Formula	Symmetry	Functional	Bulk modulus [GPa]
ScTc2	Fd-3m	r2SCAN meta-GGA	200
AgCu₈Be₄AuSi₄B₂S₂₀	I4̄, no. 82	r2SCAN meta-GGA	94
wurtzite Ge₀.₅Si₀.₅	P6₃mc, no. 186	r2SCAN meta-GGA	84
CuZnS2	I-42d	r2SCAN meta-GGA	83
NiO2	Pnnm	r2SCAN+U+rVV10	141
ordered In₀.₅Ga₀.₅N	Pmc2₁, no. 26	r2SCAN+rVV10	169
Sr₂Nb₅O₉	P4/mmm, no. 123	r2SCAN meta-GGA	198
KAsP₂O₇	P1̄, no. 2	r2SCAN meta-GGA	16
AgCu₂Cd₂V₃O₁₂	I4₁/a, no. 88	r2SCAN meta-GGA	96
PaSn₂Ge	P4/mmm, no. 123	r2SCAN meta-GGA	93
Li4PbTe3	R-3m	r2SCAN+rVV10	32
cesium hexabromotantalate(V)	R3̄, no. 148	r2SCAN+rVV10	15